a 2-atom W cluster on bare GaAs(110), lowest form found, including any reaction with the surface by GGA-PBEsol (remark: the same calculation in r2SCAN+rVV10 missed its lab check; may include a change of the surface itself; an atom lies within the surface; it reacts with the surface, and a lower structure may well be missing) → E_b = [n E_adatom/slab − E_cluster/slab − (n − 1) E_slab]/n 0.61 eV
supported Sb_3 cluster on bare TaC(100), most stable configuration found, no reaction with the surface by GGA-PBEsol (remark: the same calculation in r2SCAN+rVV10 missed its lab check) → E_b = [n E_adatom/slab − E_cluster/slab − (n − 1) E_slab]/n -0.22 eV, per-atom atomisation energy of the adsorbed cluster into gas-phase atoms, leaving the clean slab 3.37 eV
Ag2 adsorbed on single-layer 1T-SnS₂, most stable configuration found, no reaction with the surface by rev-vdW-DF2 (remark: the same calculation in r2SCAN+rVV10 missed its lab check) → E_b = [n E_adatom/slab − E_cluster/slab − (n − 1) E_slab]/n -0.18 eV, dissociation energy for loss of one atom as an isolated adatom -0.36 eV, energy per metal atom referenced to the bulk phase of the metal 1.24 eV, per-atom atomisation energy of the adsorbed cluster into gas-phase atoms, leaving the clean slab 1.53 eV
Mn_n cluster (n = 6) on silylated α-cristobalite SiO₂(101) (OSiMe3 coverage 2.4 nm⁻², OH coverage 2.4 nm⁻²), most stable configuration found, no reaction with the surface by r2SCAN+rVV10 (remark: this method missed its lab check; an atom lies within the surface; may include a change of the surface itself; includes the cost of raising sunken adatoms to the surface; rests on an intact structure that is metastable against reacting with the surface; its magnetic state differs between methods) → E_b = [n E_adatom/slab − E_cluster/slab − (n − 1) E_slab]/n 1.12 eV, dissociation energy for loss of one atom as an isolated adatom 1.49 eV
2-atom Pt cluster on H-covered Si(100)-(2×1), each dimer atom bearing one H, minimum-energy geometry found, adsorbate–surface reaction allowed by GGA-PBEsol (remark: the same calculation in r2SCAN+rVV10 missed its lab check; an atom lies within the surface; the lowest form lies wholly beneath the top layer; it reacts with the surface, and a lower structure may well be missing) → E_b = [n E_adatom/slab − E_cluster/slab − (n − 1) E_slab]/n 0.09 eV, energy per metal atom referenced to the bulk phase of the metal 0.37 eV
Nb_3 on O-terminated TiN(111), O filling every site of the next N layer, most stable configuration found, no reaction with the surface by r2SCAN+rVV10 (remark: this method missed its lab check; rests on an intact structure that is metastable against reacting with the surface; an idealized termination) → E_b = [n E_adatom/slab − E_cluster/slab − (n − 1) E_slab]/n -0.18 eV, energy per metal atom referenced to the bulk phase of the metal 1.99 eV, per-atom atomisation energy of the adsorbed cluster into gas-phase atoms, leaving the clean slab 4.77 eV
a 2-atom Mg cluster on β-Si3N4(10-10) with 4.5 NH2 and 4.5 NH per nm², lowest form found, unreacted with the surface by GGA-PBEsol (remark: the same calculation in r2SCAN+rVV10 missed its lab check) → E_b = [n E_adatom/slab − E_cluster/slab − (n − 1) E_slab]/n 0.15 eV, dissociation energy for loss of one atom as an isolated adatom 0.30 eV, energy per metal atom referenced to the bulk phase of the metal 1.31 eV, per-atom atomisation energy of the adsorbed cluster into gas-phase atoms, leaving the clean slab 0.40 eV
cluster of 6 aluminum atoms on hydroxylated monoclinic HfO₂(1̄11) with terminal and bridging OH densities of 2.3 and 2.3 per nm², most stable configuration found, no reaction with the surface by r2SCAN+rVV10 (remark: this method missed its lab check; rests on an intact structure that is metastable against reacting with the surface) → E_b = [n E_adatom/slab − E_cluster/slab − (n − 1) E_slab]/n 0.40 eV, dissociation energy for loss of one atom as an isolated adatom 0.66 eV, energy per metal atom referenced to the bulk phase of the metal 0.90 eV, per-atom atomisation energy of the adsorbed cluster into gas-phase atoms, leaving the clean slab 2.84 eV, energy to split into supported clusters of 4 and 2 atoms 1.39 eV, energy to split into supported clusters of 3 and 3 atoms 1.49 eV